First-principles data

| Compound | Space group | System | Theory | Remark | Result |
|---|---|---|---|---|---|
| W(110) (clean surface) | - | reaction [C2H3O2]* + Mo(CO)6 → [C2H3O2]Mo(CO)5* + CO at a full inhibitor layer of acetic acid (bound by AcOH → C2H3O2* + ½ H2; 7.4 per nm²), less one molecule per cell,, in-plane cell area 1.48 nm², pressure of the gas 10 Pa | transition-state theory on optB88-vdW//r2SCAN+rVV10 | not checked against measurements; a lower path may exist; with estimated vibrations | log10 of the net turnover frequency in s⁻¹ at 150 °C, neglecting competing reactions -20.8; log10 of the net turnover frequency in s⁻¹ at 250 °C, neglecting competing reactions -17.3; log10 of the net turnover frequency in s⁻¹ at 350 °C, neglecting competing reactions -14.9 |
| gas-phase reaction Sn(OiPr)2 → Sn(OH)(OiPr) + propene | - | - | CCSD(T)//PBE0-D3(BJ) | not checked against measurements | reaction enthalpy change, ΔH<sub>rxn</sub> (298 K) 58.2 kJ/mol |
| gas-phase ligand exchange via proton transfer NbF<sub>5</sub> + CH<sub>3</sub>CH(CH<sub>3</sub>)OH → Nb(CH<sub>3</sub>CH(CH<sub>3</sub>)O)F<sub>4</sub> + HF | - | - | CCSD(T)//ωB97X-D3(BJ) | the same calculation in ωB97M-V missed its lab check on transition metals' reaction enthalpies | enthalpy change from reactants to products at 298 K -14.0 kJ/mol |
| wurtzite Al<sub>0.67</sub>Sc<sub>0.33</sub>N with 8.33% Y on the cation sublattice | - | (0001) film, +3% epitaxial strain, one Al<sub>28</sub>Sc<sub>16</sub>Y<sub>4</sub>N<sub>48</sub> SQS supercell | r2SCAN+rVV10 | not checked against measurements | a-axis lattice parameter 3.426 Å; cell parameter c 4.789 Å |
| amorphous In-Ga-Zn oxide (In:Ga:Zn = 2:1:3) | - | In atom (neighbours O at 2.06, 2.16, 2.16, 2.20 and 2.21 Å; nearest metal Zn at 2.99 Å; 4.58 Å from the defect) at an O vacancy (charge +1; the missing O was bonded to 2 In and 2 Zn; nearest metals Zn at 2.0 Å, In at 2.0 Å, In at 2.4 Å, Zn at 2.8 Å and In at 3.4 Å) | HSE06 on r2SCAN geometries | a learned potential made the glass; it may ionize in a larger cell; this form is never the stable one in HSE06 | s-orbital spin population in the atom's PAW sphere 0.002 electrons; p spin population ρ<sub>p</sub> inside the atom's PAW sphere 0.000 electrons; d-projected spin population within the atomic PAW sphere 0.000 electrons |
| germanium-doped Hf<sub>0.5</sub>Zr<sub>0.5</sub>O<sub>2</sub> in the polar Pca2_1 phase, Ge on 6.25% of cation sites | - | (001)-oriented film at +2% epitaxial strain, biaxial, one Hf<sub>15</sub>Zr<sub>15</sub>Ge<sub>2</sub>O<sub>64</sub> special quasirandom structure, uniform switching in which polar layers become spacers and vice versa | r2SCAN+rVV10 | - | V‡ per cation site 34.51 Å3; theoretical VBM–CBM gap (at the transition state) 4.49 eV |
| dissociative attachment (e + CH → C⁻ + H, gas phase) | - | - | PBE0-D3(BJ)//ωB97X-D3(BJ) | not checked against measurements | thermochemical threshold at 0 K 2.00 eV |
| Al<sub>3</sub>Sc | Pm-3m, cubic | F interstitial defect (F<sub>i</sub>), alternative low-energy site, F coordinated by 2 Al, 1.48 Å from the nearest ideal Al position | RPBE on rescaled r2SCAN geometries | not checked against measurements | ΔE without ZPE vs. the lowest-energy r2SCAN site (F next to 3 Al and 1 Sc) 0.12 eV |
| CH<sub>2</sub>NC(ads) on IrAl(110) with Al/Ir termination | - | - | rev-vdW-DF2 | - | Bader charge on the adsorbate (net) -0.52 e; ΔΦ<sub>ads</sub> at an area of 1.02 nm² per adsorbate -0.25 eV; highest harmonic wavenumber of the adsorbate 3014 cm-1 |
| antipolar orthorhombic (Pbca) Hf0.5Zr0.5O2 with Ca on 3.12% of the cation sites and compensating vacancies on 1.56% of the O sites | - | clamped to the polar phase's (001) plane at -2% biaxial strain, in its own lowest orientation, one quasi-random Zr16Hf15CaO63 cell | HSE06 on r2SCAN+rVV10 geometries | not checked against measurements | energy above the polar Pca2_1 film -43.7 meV per formula unit |
| SiF<sub>3</sub>CH<sub>3</sub>(ads) → CH<sub>3</sub>(ads) + SiF<sub>3</sub>(ads) on NiSi<sub>2</sub>(111) with Si termination | - | - | harmonic transition-state theory on r2SCAN+rVV10//rev-vdW-DF2 | the same calculation in rev-vdW-DF2 missed its lab check on barriers | log10 k<sub>fwd</sub> (s⁻¹) at 200 °C -7.5; log10 k<sub>fwd</sub> (s⁻¹) at 300 °C -4.2; log10 k<sub>fwd</sub> (s⁻¹) at 400 °C -1.8; log10 of the reverse rate coefficient in s⁻¹ per surface site at 300 °C, for unit coverages of the reacting species -9.6; log10 of the reaction probability per incident gas molecule at 300 °C -17.3 |
| CH<sub>3</sub>NC(CH<sub>3</sub>)NCH<sub>2</sub> adsorbate on a Sc/Si-terminated ScSi(010) slab (bulk axes c < a < b) | - | - | detailed balance with unit sticking on optB88-vdW//rev-vdW-DF2 | the same calculation in rev-vdW-DF2 missed its lab check on binding energies; the program warned about an electronic state | log₁₀ of the desorption rate coefficient in s⁻¹ at 200 °C -17.5; log₁₀ of the desorption rate coefficient in s⁻¹ at 300 °C -11.2; log₁₀ of the desorption rate coefficient in s⁻¹ at 400 °C -6.8 |
| substitutional F on the O site in amorphous In-Zn-O (In:Zn = 1:5) | - | fourfold oxygen site, bonds before substitution 2.02, 2.04 and 2.05 Å to Zn and 2.30 Å to In, ε<sub>F</sub> at the CBM, ½F<sub>2</sub> and ½O<sub>2</sub> as references | DFT (r2SCAN) | a learned potential made the glass; not checked against measurements; one site in one model | ΔE<sub>f</sub> (charge +1) -1.21 eV |
| unimolecular decomposition of the free GeH<sub>3</sub>(NiPr<sub>2</sub>) cation to H + GeH<sub>2</sub>(NiPr<sub>2</sub>)⁺ | - | - | ωB97M-V//ωB97X-D3(BJ) | not checked against measurements | dissociation energy at 0 K 2.15 eV |
| gas-phase reaction e + HfF<sub>2</sub>(NH<sub>2</sub>) → NH<sub>2</sub>⁺ + HfF<sub>2</sub> + 2e | - | - | B2GP-PLYP-D3(BJ)//ωB97X-D3(BJ) | not checked against measurements; the spin-orbit correction may lower a closed shell slightly too much | thermochemical threshold at 0 K 15.50 eV |
| amorphous multicomponent oxide with In, Ga and Zn cations in a mole ratio of 5:1:3 | - | Zn atom (neighbours O at 1.95, 1.96 and 1.97 Å; nearest metal Zn at 2.69 Å; 1.88 Å from the defect) with the most spin in its sphere at an O vacancy (charge +1; the missing O was bonded to 3 In and 1 Zn; nearest metals Zn at 1.9 Å, In at 2.1 Å, In at 2.2 Å, In at 2.8 Å and Zn at 3.0 Å) | LAK on r2SCAN geometries | a learned potential made the glass; it may ionize in a larger cell; this form is never the stable one in HSE06 | s-orbital spin population in the atom's PAW sphere 0.060 electrons; p spin population ρ<sub>p</sub> inside the atom's PAW sphere 0.051 electrons; d-projected spin population within the atomic PAW sphere 0.002 electrons |
| single gas-phase pair of neutral K and Re atoms | - | lowest-energy state found, with respect to the isolated atoms | scalar-relativistic ωB97M-V | not checked against measurements | pair potential V(r) at r = 0.7 Å 617.9 eV; pair potential V(r) at r = 0.8 Å 371.6 eV; pair potential V(r) at r = 0.9 Å 228.6 eV |
| MoP | P-6m2, hexagonal | self-supporting film (orientation (10-10), thickness 0.84 nm), 6 atomic layers thick, different top and bottom surfaces, ordered adsorption of H (9.7 atoms/nm²) on the P-terminated top only, conduction along [0001] at 300 K | DFT (r2SCAN) | not checked against measurements | G<sub>ball</sub>/W 7.62 G₀/nm; ballistic conductance per unit area 0.702 ×10¹⁵ S/m²; Sharvin conductance per unit area relative to the bulk value 0.956; CRTA conductivity divided by the bulk value at identical τ 0.491; ballistic conductance ratio G/G<sub>clean</sub> (same crystallographic direction) 0.938 |
| OH-terminated amorphous Al<sub>2</sub>O<sub>3</sub> (7.2 OH nm⁻²) | - | reaction O-H* + HfCp2Me2 → O-Hf(C5H5)2Me* + CH4 (HfCp2Me2 = bis(cyclopentadienyl)dimethylhafnium), supercell area of 1.11 nm² | optB88-vdW//r2SCAN+rVV10 | not checked against measurements; one patch of a glass that a learned potential made; the slab has a lower form | reaction energy to the adsorbed products, relative to the separated reactants -2.95 eV; overall reaction energy, separated reactants to separated products -2.69 eV; desorption energy of the gaseous by-product 0.25 eV |
| the reaction AlClF* → AlF* + Cl* on Al-terminated RuAl(100) | - | - | harmonic transition-state theory on r2SCAN+rVV10//rev-vdW-DF2 | the same calculation in rev-vdW-DF2 missed its lab check on barriers | log10 k<sub>fwd</sub> (s⁻¹) at 200 °C 7.0; log10 k<sub>fwd</sub> (s⁻¹) at 300 °C 8.1; log10 k<sub>fwd</sub> (s⁻¹) at 400 °C 8.8; log10 of the reverse rate coefficient in s⁻¹ per surface site at 300 °C, for unit coverages of the reacting species 10.6 |
| CH<sub>3</sub>CHCH<sub>2</sub> adsorbed on the Ir(211) surface precovered with 3.7 × 10^14 O atoms/cm² | - | A = 1.09 nm² | rev-vdW-DF2 | - | Bader charge on the adsorbate (net) 0.07 e; ΔΦ (after minus before adsorption) -0.55 eV; highest harmonic wavenumber of the adsorbate 3106 cm-1 |
| amorphous In-Ga-Zn oxide (In:Ga:Zn = 3:2:1) | - | O atom (bonded to 2 Ga and 1 Zn at 1.79 to 1.95 Å), defect-free, quenched sample 1 | r2SCAN with semicore states | such values missed their lab check; a learned potential made the glass | ¹⁷O NMR quadrupolar coupling parameter C_Q 4.03 MHz |
| α-quartz SiO<sub>2</sub> | - | Ge–F defect pair (Ge<sub>Si</sub>–F<sub>O</sub>), charge +1, atom: O with 1 Si at 1.65 Å and 1 Ge at 1.70 Å, 1.7 Å from the defect | HSE06 ΔSCF on r2SCAN geometries | such values missed their lab check | ΔBE(O 1s) vs. defect-free bulk 1.46 eV |
| InGaZnO<sub>4</sub> | P2/m, monoclinic | substitutional Re on the Ga site (Re<sub>Ga</sub>), cation-ordered structure, total magnetic moment 0 μB for q = +4 and 1 μB for q = +3 | DFT (r2SCAN) | one charge would lose its carrier to a band; such energies were too low in their lab check | vertical transition energy for radiative electron capture, initial charge state +4 1.10 eV; vertical valence-band-to-defect transition energy, initial charge +4 0.69 eV |
| monoclinic HfO<sub>2</sub> | - | substitutional Ir on the Hf site (Ir<sub>Hf</sub>), charge -3, atom: O with 2 Hf at 1.98 to 2.10 Å and 1 Ir at 2.01 Å, 2.0 Å from the defect | PBEsol ΔSCF on r2SCAN geometries | such values missed their lab check | O 1s core-level shift relative to the same site in the perfect crystal -0.57 eV; O 1s core-level binding energy shift relative to the average over O sites in the perfect crystal -0.81 eV |
| Hf<sub>0.5</sub>Zr<sub>0.5</sub>O<sub>2</sub> in the monoclinic P21/c phase, V substituting on 12.5% of cation sites and N on 6.25% of anion sites | - | stress-free, Hf<sub>14</sub>Zr<sub>14</sub>V<sub>4</sub>O<sub>60</sub>N<sub>4</sub> SQS supercell, one configuration | DFT-LDA | not checked against measurements | tr(ε<sub>∞</sub>)/3 5.62 |
| Co | Fm-3m, cubic | self-supporting film (orientation (100), thickness 0.69 nm), 4 monolayers | r2SCAN on rescaled PBEsol geometries | not checked against measurements | E − E<sub>bulk</sub> per atom at 0 K 0.474 eV/atom; excess energy normalized by the nominal surface area at 0 K 2.46 J m-2 |
| wurtzite GaN | P63mc | B on Ga's site next to Zn on Ga's site, charge -1, C1 symmetry, local vibrational mode: the 2nd highest of 8 | DFT (r2SCAN) | may lie within the host's longitudinal optical band | angle between the c axis and the displacement of the defect B atom 39 deg |
| MoO(NH<sub>2</sub>)(OH)* decomposition to MoO<sub>2</sub>(NH<sub>2</sub>)* + H* over Mo/N-terminated β-Mo<sub>2</sub>N(001) | - | - | harmonic transition-state theory on r2SCAN+rVV10//rev-vdW-DF2 | the same calculation in rev-vdW-DF2 missed its lab check on barriers | log10 k<sub>fwd</sub> (s⁻¹) at 200 °C 2.8; log10 k<sub>fwd</sub> (s⁻¹) at 300 °C 4.6; log10 k<sub>fwd</sub> (s⁻¹) at 400 °C 5.8; log10 of the reverse rate coefficient in s⁻¹ per surface site at 300 °C, for unit coverages of the reacting species -1.4 |
| pristine MgO(100) after adsorption of 11.4 HBr/nm² | - | reaction HBr(g) → HBr(surface, split or whole), cell area 1.41 nm² | rev-vdW-DF2//r2SCAN+rVV10 | not checked against measurements; a rebuilt layer, which a real surface needn't reach | cumulative average reaction energy up to this coverage, starting from zero -0.96 eV; mean energy change of the reaction on going from 8.5 nm⁻² to this coverage -0.41 eV |
| P42/nmc tetragonal Hf<sub>0.5</sub>Zr<sub>0.5</sub>O<sub>2</sub>, Gd on 12.5% of cation sites, compensating O vacancies on 3.12% of O sites | - | in-plane lattice fixed to the polar phase's (111) plane at -2% biaxial strain, most stable orientation of this phase, one Hf<sub>14</sub>Zr<sub>14</sub>Gd<sub>4</sub>O<sub>62</sub> special quasirandom structure | r2SCAN+rVV10 | the tetragonal cell is distorted, and is tetragonal only on average; nearer to cubic than to tetragonal | mean Z* of Gd 4.07 e; mean Z* of Hf 5.25 e; mean Z* of Zr 5.35 e; mean Z* of O -2.66 e |
| V_Mo on the bcc Mo(211) surface | - | unreconstructed | DFT (PBEsol) | the same calculation in r2SCAN missed its lab check on pure metals' adatoms | barrier height for migration along the [-111] direction 0.97 eV; defect formation energy plus migration barrier in the [-111] direction 1.84 eV; energy barrier to migration at right angles to [-111] 1.87 eV; overall activation energy of diffusion transverse to [-111] (formation and migration combined) 2.75 eV |